Computed values

SrMgC2O6 (space group R-3, rhombohedral) (biaxially strained by +2% in the (0001) plane) was studied in SevenNet-l3i5 (machine-learned potential), where its strain-induced change in total energy equals 5.139 meV atom⁻¹ and its average in-plane stress (tensile positive) equals 3.415 GPa.
Within MACE-MPA-0+D3(BJ) (machine-learned potential), scandium indium gallium nitride (Sc2InGaN4) (space group P3m1, trigonal) (+0.8% uniaxial deformation along [0001]) is found to have a strain-induced change in total energy of 0.290 meV atom⁻¹ and an applied uniaxial stress (σ > 0 for tension) of 0.842 GPa.
Within Tersoff (force field), wurtzite GaN (space group P6_3mc, hexagonal) (strained +4.5% in shear between [0001] and [1-100]) is found to have a strain-induced change in total energy of 5.896 meV atom⁻¹ and a shearing stress of 3.700 GPa.
Cd2Hg2ZnSe5 (space group Cm) (+0.75% biaxial strain in the (001) plane) was studied in LDA, where its strain-induced change in total energy equals 0.516 meV atom⁻¹ and its average in-plane stress (tensile positive) equals 0.407 GPa.
In4GaAsSb4 (space group Imm2, orthorhombic) (biaxially strained by -2.4% in the (001) plane) was studied in GGA-PBEsol, where its strain-induced change in total energy equals 7.895 meV atom⁻¹ and its average in-plane stress (tensile positive) equals -1.690 GPa.
yttrium aluminum nitride (Y2AlN3) (space group Immm, orthorhombic) (biaxially strained by +1.6% in the (010) plane) was studied in r²SCAN+D3(BJ)-ATM, where its strain-induced change in total energy equals 7.591 meV atom⁻¹ and its average in-plane stress (tensile positive) equals 5.722 GPa.
Within mBEEF, sodium lutetium ruthenium hydride (NaLuRuH6) (space group F-43m, cubic) (strained +2.25% in shear between [110] and [001]) is found to have a strain-induced change in total energy of 0.444 meV atom⁻¹ and a shearing stress of 1.136 GPa.
wurtzite-derived Mg2PN3 (biaxially strained by -2% in the (100) plane) was studied in r²SCAN, where its strain-induced change in total energy equals 8.437 meV atom⁻¹ and its average in-plane stress (tensile positive) equals -6.047 GPa.
β-Sn (space group I41/amd) (+2.4% biaxial strain in the (100) plane) was studied in GFN1-xTB (tight binding) (remark: doubtful), where its strain-induced change in total energy equals -145.5 meV atom⁻¹ and its average in-plane stress (tensile positive) equals -4.141 GPa.
SnPbGe3Si3 (space group Pm) (+0.8% biaxial strain in the (001) plane) was studied in WC, where its strain-induced change in total energy equals 1.225 meV atom⁻¹ and its average in-plane stress (tensile positive) equals 0.901 GPa.
Within GGA-PBEsol, InGa3PSb2As (space group Pmm2, orthorhombic) (-2% uniaxial deformation along [001]) is found to have a strain-induced change in total energy of 2.047 meV atom⁻¹ and an applied uniaxial stress (σ > 0 for tension) of -1.182 GPa.
Within LDA, Na4H2O2BrCl (space group Pm, monoclinic) (-3% uniaxial deformation along [010]) is found to have a strain-induced change in total energy of 2.929 meV atom⁻¹ and an applied uniaxial stress (σ > 0 for tension) of -2.171 GPa.